Computed values

compound, symmetry, case, functional, remark, result, measured
In1 Li1 O1, "P4/mmm, no. 123", "(110) slab, 4.3 Å film", DFT-PBEsol, doubtful: it includes the strain energy of another functional's geometry, surface energy 0.59 J/m², -
Ge1 Pd1 Pt1 Si1, "Pmc21, no. 26", "(010) slab, 18.5 Å film", DFT-PBE, -, density of states within about 0.2 eV of the Fermi level 0.401 states/eV per atom, -
L12 MnNi3, "Pm-3m, no. 221", "neutral nickel vacancy (V(Ni)), 32-atom cell", DFT-PBE, -, mean outward shift of the defect site's first shell of neighbours -0.020 Å; largest shift of a host atom 0.071 Å, -
fluorite-type strontium fluoride, -, "(110) slab, 10.2 Å film", DFT-PBE, doubtful: it includes the strain energy of another functional's geometry, surface energy 0.53 J/m², "SrF2 (fluorite, Fm-3m): surface energy = 0.356 J/m² (controlled cleavage)"
hexagonal tantalum disilicide, -, "(0001) slab, 8.8 Å film", DFT-PBEsol, doubtful: it includes the strain energy of another functional's geometry, surface energy 2.66 J/m², -
VMo2ReS8, -, sheet, rev-vdW-DF2, -, ionization potential 5.94 eV, -
Hf1 N3 Nb1 Zr1, "I4mm, no. 107", "(110) slab, 6.7 Å film", DFT-PBE, doubtful: it includes the strain energy of another functional's geometry, surface energy 1.45 J/m², -
Ag8 Rb2 Se3 Te3, "Pmm2, no. 25", -, DFT (r2SCAN), -, density of states within about 0.4 eV of the Fermi level 0.352 states/eV per atom, -
ordered In0.5Ga0.5Se, "R3m, no. 160", "ultrathin sheet, 4 layers", PBE+D3(BJ), -, mean distance to the nearest neighbour 2.573 Å; height between the outermost atoms 29.56 Å; mean spacing of the layers 8.146 Å, -
WSe2, -, "Nb substituting for W in a sheet, 14.3% Nb", DFT (LDA), doubtful, net spin moment of the cell 0.268 μB; largest spin moment on one atom 0.048 μB, -
ordered TiGa0.5Al0.5, "Pmmm, no. 47", "(110) slab, 4.6 Å film", DFT-PBE, -, work function 4.31 eV, -
Ge5SnN8, Pm, "neutral N vacancy (site 4 of 8), 28-atom cell, from the pure elements", DFT-PBE, -, formation energy 2.12 eV, -
CdZn5Se5Te, Cm, "neutral Zn vacancy (site 3 of 5), 36-atom cell", DFT (r2SCAN), -, mean outward shift of the defect site's first shell of neighbours -0.077 Å; largest shift of a host atom 0.199 Å, -
ordered Zr0.5Ti0.5N, "P4/mmm, no. 123", "(110) slab, 4.5 Å film", PET-MAD-S 1.6 (machine-learned potential), -, surface energy 1.52 J/m², -
In3 P1 Sb2, "I-4m2, no. 119", "(100) slab, 9.1 Å film", DFT-PBE, -, mean distance to the nearest neighbour 2.716 Å; distance between the film's outermost nuclei 7.538 Å; shortest distance between two atoms 2.551 Å, -
Ni1 Pt1 Si2, -, "(010) slab, about 12 Å thick (on the ordered crystal's own axes), with Ir for the outermost Pt", DFT-PBE, -, density of states within about 0.2 eV of the Fermi level 0.374 states/eV per atom, -
Cd2 Mg1 S4 Zn1, "P3m1, no. 156", "(11-20) slab, 10.0 Å film", HSE06@PBE, -, calculated band gap 3.12 eV, -
GeSiO4, C2, -, SevenNet-0 (machine-learned potential), -, formation energy -2.25 eV per atom, -
Ag3 Li1, "I4/mmm, no. 139", "(100) slab, 4.0 Å film", PET-OMAD-S (machine-learned potential), -, surface energy 0.99 J/m², -
Ba1 Mn2 Sb2, "I4/mmm, no. 139", "barium-site strontium (Sr(Ba)), 1 in 5", DFT-PBEsol, -, largest spin moment on one atom 3.519 μB, -
Be1 Co1 Fe1 Si1, "F-43m, no. 216", "(110) slab, 7.5 Å film", DFT-PBEsol, doubtful, surface energy 2.94 J/m², -
Bi1 S3 Sb1, "Pnma, no. 62", -, PBE+D3(BJ), -, lattice constant a 11.07 Å; lattice constant b 3.916 Å; lattice constant c 11.01 Å; density 5.941 g/cm³; mean distance to the nearest neighbour 2.604 Å; mean spacing of the layers 5.533 Å, -
C40 niobium disilicide, "P6222, no. 180", "(0001) slab, 10.9 Å film", DFT-PBE, -, density of states within about 0.2 eV of the Fermi level 0.746 states/eV per atom, -
Pt1 Te1, "R-3m, no. 166", -, DFT (r2SCAN), -, density of states within about 0.4 eV of the Fermi level 0.430 states/eV per atom, -